Au3 Bi2 K1 Rb2 (R$\bar{3}$m), under 3 GPa | DFT-PBEsol (remark: doubtful) | static ε$_{r}$ 21.1
Mg2 O4 Si1 (P$\bar{3}$m1), +1.2% uniaxial deformation along [11$\bar{2}$0] | DFT-r2SCAN | static ε$_{r}$ 7.7; vs measured: unstrained Mg2 O4 Si1 (Pnma): static permittivity 6 (ceramic, at 1 MHz, bulk density 2.8 g/cm3)